Task: estimate the SevenNet-l3i5 (machine-learned potential) result for Ta3Mo3C4Si2 (P-3m1, No. 164).
Answer: V/N 13 Å3/atom

Task: estimate the PET-OMat-S (machine-learned potential) result for V2CN (P4/mmm, No. 123) (-0.8% biaxial strain parallel to (110)).
Answer: V/N 9 Å3/atom

Task: estimate the LDA result for ordered Ga0.6Al0.4Sb (R3m, No. 160) (uniaxially strained by +1.5% along [1-100]).
Answer: V/N 28 Å3/atom

Task: estimate the CHGNet 0.3.0 (machine-learned potential) result for the chromium molybdenum oxide Cr2MoO9 (Cmmm, No. 65).
Answer: V/N 14 Å3/atom

Q: What does optB88-vdW give for the nickel cobalt silicide NiCoSi4 (R-3m, No. 166) (1.5 GPa)?
A: The V/N is 13 Å3/atom.

Q: What does GGA-PBE give for the Sm-Cr-Pb compound SmCr6Pb4 (Amm2, No. 38)?
A: The V/N is 22 Å3/atom.

Task: estimate the CHGNet 0.3.0 (machine-learned potential) result for the magnesium tin lead bromide MgSnPbBr6 (P312, No. 149).
Answer: V/N 32 Å3/atom

Q: What does PET-OMat-S (machine-learned potential) give for the V-Nb compound VNb (P21/m, No. 11)?
A: The V/N is 16 Å3/atom.